Simulation summary

Formula  Symmetry  Case  Method  Energy cost of the most favourable interchange of one gallium atom and one strontium atom [eV]
SrGa2As2  P63/mmc  elements: Ga and Sr  r²SCAN  2.62